Computed values

rev-vdW-DF2//r²SCAN+rVV10 gives hydroxylated monoclinic ZrO2(001), with 7.5 bridging OH per nm², after replacing 1.9 OH per nm² by F (simulation cell with a 1.07 nm² cross-section parallel to the surface) an E_vac(modified) − E_vac(unmodified), each relative to the potential deep in the slab of 0.29 eV.
r²SCAN+rVV10 predicts that H-terminated Ge(110) (one H per top Ge atom) with 2.9 HCl per nm² adsorbed (simulation cell with a 1.36 nm² cross-section parallel to the surface) (remark: a rebuilt layer, which a real surface needn't reach; this method missed its lab check on level shifts) has an E_vac(modified) − E_vac(unmodified), each relative to the potential deep in the slab of 0.74 eV.
r²SCAN+rVV10 predicts that monolayer MoS2, after replacing 1.4 S per nm² by F (1.40 nm² cell) has an E_vac(modified) − E_vac(unmodified), each relative to the potential deep in the slab of 0.04 eV.
r²SCAN+rVV10 gives reconstructed NH2-bearing α-cristobalite SiO2(101) with F in place of 4.9 NH2 per nm² (simulation cell with a 1.63 nm² cross-section parallel to the surface) (remark: a rebuilt layer, which a real surface needn't reach; the surface is metastable, as it has a lower form) an E_vac(modified) − E_vac(unmodified), each relative to the potential deep in the slab of 2.09 eV.
r²SCAN+rVV10 gives initially bare InP(110), after adsorbing 0.7 O per nm² (1.47 nm² cell) (remark: this coverage is unstable against its neighbours, or a lower structure was missed; this method missed its lab check on level shifts) an E_vac(modified) − E_vac(unmodified), each relative to the potential deep in the slab of 0.25 eV.
HSE06//r²SCAN+rVV10 predicts that a rearranged form of fluorinated α-Al2O3(1-102), with terminal F and bridging F, after replacing 2.5 O per nm² by 2 F each (1.22 nm² cell) (remark: a rebuilt layer, which a real surface needn't reach) has an E_vac(modified) − E_vac(unmodified), each relative to the potential deep in the slab of 0.88 eV.
rev-vdW-DF2//r²SCAN+rVV10 predicts that hydroxylated SnO2(rutile)(110), 4.7 nm⁻² terminal / 4.7 nm⁻² bridging OH, with 7.0 nm⁻² OH → Br (simulation cell with a 1.29 nm² cross-section parallel to the surface) (remark: sensitive to the slab's thickness) has an E_vac(modified) − E_vac(unmodified), each relative to the potential deep in the slab of 0.12 eV.
RPBE//r²SCAN+rVV10 gives AlN(0001), with NH2 on three in four of the top Al atoms and NH3 on the rest, after adsorbing 2.0 HF per nm² (1.00 nm² cell) (remark: the polar slab has an unscreened field) an E_vac(modified) − E_vac(unmodified), each relative to the potential deep in the slab of 0.01 eV.